DFT results

MgO [Fm-3m], Pd on Mg's site, charge -1, spin 1/2, about D4h symmetry, nucleus: Mg with 6 O at 1.99 to 2.12 Å, 4.23 Å from the atom with the most spin, mean of 4 alike
functional: PBEsol on HSE06 geometries
quadrupole coupling eQVzz/h of ²⁵Mg: -4.86 MHz
net spin on the atom (in its Voronoi cell): 0.006 electrons

SnS-type single-layer PbSnSeTe (top sublayer Sn + Te, bottom sublayer Pb + Se), after relaxation of an initially polar structure
functional: DFT (PBEsol)
remark: not checked against measurements; it has no polar well
valence band maximum relative to the vacuum above: -4.183 eV